Calculated properties

ωB97M-V/SMD//B3LYP-D4 run on Hf-O bond cleavage of the Hf silicate cluster model Hf(OH)3-OSi(OH)3 by acid hydrolysis with H3O⁺ in water, microsolvated by 3 additional H2O, c(etchant) = 1 mol/L, bond hydrolysis (remark: this method missed its lab check; the metal has fewer neighbors than in many solids, so may react far more easily than its film; the metal may hold too few waters; ωB97M-V's barriers on metals are below measured ones; forms with a further bridge, which can be much lower, were left out) finished: ΔG‡(25 °C, largest rise from reactants or any earlier minimum) = 53.9 kJ mol⁻¹, base-10 logarithm of the per-bond Eyring rate in s⁻¹ at 25 °C and an etchant concentration of 1 mol L⁻¹ = 3.4
r2SCAN+rVV10//rev-vdW-DF2 run on CH3O adsorbed on Ir(211) precovered with 1.6 (EtCp) per nm², 1.82 nm² cell (remark: the same calculation in rev-vdW-DF2 missed its lab check on clean surfaces; the clean surface's cell may differ in width) finished: shift in adsorption energy vs. the clean surface (positive if weaker) = 0.10 eV
ωB97M-V on a saddle from the learned potential OrbMol-v2 run on gas-phase formation of WCl3I3 and HCl from WCl4I2 and HI by protonolysis (remark: not checked against measurements; DFT didn't confirm this saddle) finished: electronic energy change from the separated reactants to the transition structure on the singlet potential energy surface = 93.3 kJ mol⁻¹
HISS run on substitutional N on the O site in amorphous In-Ga-O (In:Ga = 1:5), on a threefold O site with Ga neighbors at 1.84, 1.85 and 2.14 Å in the pristine host, Fermi energy at the conduction band edge, with respect to ½N2 and ½O2 (remark: a learned potential made the glass; not checked against measurements, and a related check on crystals missed; one site in one model) finished: energy required to form the defect in charge state +1 = 6.09 eV, energy required to form the defect in charge state -1 = 3.52 eV
r2SCAN meta-GGA run on amorphous 4:1:1 indium-gallium-zinc oxide, Zn atom (bonded to 5 O at 1.97 to 2.16 Å), undefected host, quenched structure no. 5 (remark: such values missed their lab check; a learned potential made the glass; the sign means little, as η is near 1) finished: ⁶⁷Zn NQCC (C_Q) = -18.5 MHz, asymmetry ηQ of the quadrupole coupling tensor = 0.94
GGA-PBEsol run on amorphous InGaZnO4 with 6.9 OH per nm², band of the O-H stretch of OH bonded to Al and In (one mode per cell) at the reacting site before the step O-H* + O-AlMe2* → (O)2AlMe* + CH4 (earlier: AlMe3 monomer binds at O-H and loses Me as CH4), 1.2 nm² cell (remark: not checked against measurements; one small patch, and a learned potential made the glass; rough, from few k-points) finished: integrated IR absorption intensity per cell, summed over both in-plane polarisations = 21 km/mol
RPBE//r2SCAN+rVV10 run on hydroxylated HfO2 (monoclinic) (-111), 2.3 terminal + 2.3 bridging OH/nm^2, reaction O-SiH2(NEt2)* + H2O → O-SiH2(OH)* + HNEt2 (co-reactant's ligand exchange; following O-H* + SiH2(NEt2)2 → O-SiH2(NEt2)* + HNEt2; the grafted Si is bonded to one O of the surface), 1.31 nm² surface cell (remark: not checked against measurements) finished: adsorption energy before reaction, E(adsorbed) − E(separated) = -0.46 eV, energy of reaction between isolated reactants and isolated products = -1.28 eV, reaction energy at the most stable site found, from separated reactants to separated products = -1.23 eV
HSE06 (relaxed in HSE06) run on N_O in amorphous In-Ga-Zn-O (In:Ga:Zn = 1:4:1), on a threefold O site with Ga neighbors at 1.85, 1.91 and 2.01 Å in the pristine host, Fermi energy at the conduction band edge, with respect to ½N2 and ½O2 (remark: a learned potential made the glass; not checked against measurements, and a related check on crystals missed; one site in one model; includes a lasting rearrangement of the glass) finished: energy required to form the defect in charge state -1 = 3.16 eV
HSE06 hybrid DFT run on zinc-blende SiGe [F-43m], Au on Si's site, an ordered alloy, net spin 2 μB at charge +1 and 1 μB at charge 0 (remark: the spin is unsure; a lower electronic state was found; such values missed their lab check) finished: PL band width W(0 K) for electron capture by the +1 state = 0.09 eV
DLPNO-CCSD(T)/CBS//B3LYP-D4 plus ωB97M-V/SMD solvation run on wet-etch reaction in which aqueous F⁻ breaks the Si-Si bond of silicon modeled as a Si(SiH3)F2-SiH3 cluster, associative path, 1 extra explicit water, 1 M etchant (remark: this method missed its lab check; no saddle was found, so a constrained structure stands in for it; in ωB97M-V/SMD it lies below a neighboring minimum, so is no barrier from that side; with so few waters the separated reactants lie too high, so the etchant seems too reactive) finished: Gibbs free energy change at 25 °C from the separated reactants to transition state 1 (Si-F bond-forming step) = 27.6 kJ mol⁻¹, Gibbs free energy of TS2 (Si–Si bond cleavage) relative to the separated reactants at 25 °C = 4.0 kJ mol⁻¹
PBEsol on HSE06 geometries run on zinc-blende silicon carbide, vacancy-Al pair (V_{C}–Al_{Si}), 3C polytype, charge 0, spin 1/2, about Cs symmetry, nucleus: Si with 3 C at 1.87 to 1.90 Å, with the most spin (remark: another electronic state than HSE06's) finished: ∫(ρ↑ − ρ↓) dV over the atom's Voronoi cell = 0.040 electrons
RPBE//rev-vdW-DF2 run on reaction Cu(iPr-amd)* → Cu(CH3CH(CH2)NC(CH3)NCH(CH3)CH3)* + H* on Al-terminated θ-CuAl2(001) precovered with 5.5 C2H5 per nm², 1.83 nm² cell, iPr-amd: N,N'-diisopropylacetamidinate (remark: the surface itself rearranges; the layer rearranges into a higher form than its reference, and a lower one may exist; an adsorbed state may be short-lived; the reactant is unbound in this method, so this means little) finished: forward barrier Ea,fwd, referenced to the adsorbed reactant = 2.11 eV
harmonic transition-state theory on RPBE//rev-vdW-DF2 run on the reaction CH3CHCH2* → CH3CHCH* + H* on Al/Cu-terminated η2-CuAl(001) (axes b < c < a) finished: log10 k_fwd (s⁻¹) at 200 °C = 1.0, log10 k_fwd (s⁻¹) at 300 °C = 3.2, log10 k_fwd (s⁻¹) at 400 °C = 4.8, log10 of the reverse rate constant in s⁻¹ at 300 °C, per site at unit coverages = 7.6, reactive sticking coefficient at 300 °C (log10) = -9.7
rev-vdW-DF2 run on Ni(111) (clean surface), ordered monolayer of the phosphonic acid C6H7O3P (R-PO(OH)2 → RPO3H* + ½ H2, R = phenyl), packing density 4.81 molecules/nm², 2 per supercell finished: mean number of adsorbate–substrate bonds = 2 per molecule, mean O_ads–Ni_surf bond length = 1.97 Å
r2SCAN ΔSCF on r2SCAN+rVV10 geometries run on (0001)-oriented hexagonal La2O3 with a hydroxylated surface carrying 10.0 OH sites per nm², I atom (bonded to 2 La of the surface; accepting 2 H bonds from O) of reacted SiH2I2 (split into H2ISi (on O) and I (on La)), 0.83 nm⁻² coverage (remark: not checked against measurements; one of several forms of this termination; the surface is metastable, as it has a lower form; other products may be lower) finished: ΔBE_initial(I 3d5/2) vs. I bonded to Si in SiH2I2(g) = -2.84 eV
r2SCAN+rVV10 run on one H2 molecule on free-standing graphene with a divacancy rebuilt as three pentagons and three heptagons, dissociated and chemisorbed (remark: one such state, which may not be the lowest) finished: vertical distance from the center of mass (COM) to the sheet's midplane = 0.07 Å, in-plane radial distance r of the center of mass from the defect center = 1.96 Å, Bader charge of the molecule's atoms together = 0.15 e, shortest interatomic distance between the molecule's hydrogen and the sheet's carbon = 1.10 Å, H-H distance between the molecule's formerly bonded atoms = 3.035 Å, displacement of the most displaced sheet atom = 0.35 Å
DD-RSH-CAM run on Ta3N5 [Cmcm], Be on Ta's site, on the 8f site with 6 N neighbours at a mean 2.09 Å (remark: this charge state isn't settled) finished: shortest Be–N bond length, q = +1 = 1.74 Å, Be dopant offset from the lattice site at q = +1 = 0.61 Å, shortest Be–N bond length, q = -3 = 1.64 Å, Be dopant offset from the lattice site at q = -3 = 0.81 Å
LAK on r2SCAN geometries run on amorphous GaZnO_x (Ga/Zn = 2/1), O atom (bonded to 1 Ga and 3 Zn; 3.29 Å from the defect) at interstitial H (charge +1; as a hydroxyl; nearest metals Zn at 2.4 Å, Ga at 2.4 Å, Ga at 2.5 Å, Zn at 2.6 Å and Ga at 2.7 Å) (remark: such values missed their lab check; a learned potential made the glass) finished: C_Q(¹⁷O) = -1.50 MHz
harmonic transition-state theory on RPBE//rev-vdW-DF2 run on CH3OH* → CH2OH* + H* on acac-precovered Ru(0001) (2.5 acac/nm²), 1.59 nm² cell, acac: acetylacetonate (remark: the barrier may be too high, as the path starts above the reactants' lowest state) finished: log10 of the reverse rate constant in s⁻¹ at 300 °C, per site at unit coverages = 5.9, log10 of the probability of reaction per impinging gas molecule at 300 °C, provided the layer does not block it = -9.9
PBEsol at r2SCAN's lattice run on cubic zinc selenide, H-vacancy pair (H_{i}–V_{Se}), charge -1, C2v symmetry, local vibrational mode: the 3rd highest of 3, a bend or wag of H across its bonds to Zn and Zn (remark: the cell may be too small) finished: harmonic vibrational frequency (64-site supercell, single k-point) = 543 1/cm
r2SCAN meta-GGA run on amorphous 5:1:6 indium-gallium-zinc oxide, O atom (bonded to 1 In and 3 Zn; 3.67 Å from the defect) (the higher in shift of 2 such) at interstitial H (charge +1; as a hydroxyl; nearest metals Zn at 2.2 Å, In at 2.5 Å, Zn at 2.5 Å, In at 2.5 Å and In at 2.6 Å) (remark: not checked against measurements; a learned potential made the glass; without the cell's charged background, about 0.2 eV higher per unit of positive charge; with the core hole its sign may differ) finished: initial-state O 1s core-level shift (CLS) from the mean O binding energy in the defect-free film = 0.48 eV, initial-state O 1s core-level shift (CLS) from the same atom's binding energy in the pristine structure = 0.39 eV
r2SCAN molecular dynamics run on initially bare Si(100), with buckled dimers (p(2×2)), then modified (added HF: 1.7 per nm²), recoil ejection of SiF from the surface, kick along the outward normal to the group SiF as a whole, which has 3 Si-Si bonds to the surface and whose Si lies 1.50 Å below the highest atom, 1.18 nm² cell at 0 K, one trajectory after a recoil of 8.453 eV finished: mag. moment on the SiF (atomic spheres, 101.8 fs) = 0.15 μ_B, mag. moment on the SiF (atomic spheres, 127.3 fs) = 0.20 μ_B, mag. moment on the SiF (atomic spheres, 157.3 fs) = 0.26 μ_B
HSE06 hybrid DFT run on zinc-blende ZnS, vacancy-Be pair (V_{Zn}–Be_{Zn}), lowest-energy state along the hop path (remark: not checked against measurements) finished: lowest principal value of the elastic dipole tensor for q = -2, EF = E_VBM (positive = expansive) = -9.7 eV, median eigenvalue of Pij for q = -2 and EF = Ev (positive = lattice expansion) = -9.2 eV, largest elastic dipole eigenvalue at charge -2, Fermi energy at the valence-band maximum (positive if the lattice expands) = -8.1 eV
r2SCAN meta-GGA run on silver at the coincidence-lattice interface of rhodium (111) with the aluminum-terminated (0001) face of α-phase Al2O3, solute coverage 1 atom per 0.75 nm², 3:1 coincidence cell, 30° rotation, Al2O3 strained -2.2% and -2.2% (remark: this method missed its lab check; an idealized interface, with no sites tried inside the Al2O3; the cell's two interfaces act on each other across the thin layer; the host has moments that may be an artifact) finished: ΔW_sep per solute atom (Rice-Wang), solute on the Rh fracture surface, negative for embrittlement = -0.72 eV, change in the Griffith work of interfacial separation due to the solute (solute on the Rh fracture surface) = -0.15 J m⁻²